Calculated properties

r²SCAN predicts that ZrPtSb [Pnma] has a formation energy from the elements of -0.8 eV per atom.

GGA-PBE predicts that PdOs3Hf4 [Im-3m, No. 229] has a formation energy from the elements of -0.6 eV per atom.